First-principles data

Within r2SCAN meta-GGA, Ir2Si3 in P6_3/mmc, hexagonal is found to have a shear modulus G of 62 GPa and a Young's modulus E of 169 GPa.

Al5As3S3 in P3m1, trigonal was studied in r2SCAN+rVV10, where its bulk elastic modulus equals 47 GPa.

Sr2InN in Cmcm, orthorhombic was studied in r2SCAN meta-GGA, where its V/N equals 26.1 A^3/atom.

Within r2SCAN+U, the (0001) facet of Al3VO6 in R3, rhombohedral is found to have a specific surface energy of 1.71 J/m².